Computed values

BiCuF₈ (P-1) by HSE06+D3 -> formation energy -1.63 eV per atom
Cu₃PSe₄ (P-43m) by r2SCAN+rVV10 -> shear modulus 26 GPa, Young's modulus 70 GPa